Task: estimate the HSE06 on r2SCAN geometries result for a Ga atom (with a share of the trapped electrons; neighbours O at 1.90, 1.91 and 1.93 Å; nearest metal Zn at 2.38 Å; 2.76 Å from the defect) at interstitial H (charge -1; as a hydroxyl; nearest metals Zn at 2.5 Å, Ga at 2.7 Å, Ga at 2.8 Å, Zn at 2.8 Å and In at 2.9 Å) in melt-quenched amorphous InGaZnO$_4$ (quench rate 3 K/ps) (remark: such values missed their lab check; a learned potential made the glass; metals trap two of the electrons, and in HSE06 such forms are almost never as stable as charge +1).
Answer: quadrupole coupling C_Q of ⁷¹Ga -20.0 MHz and field-gradient asymmetry η 0.63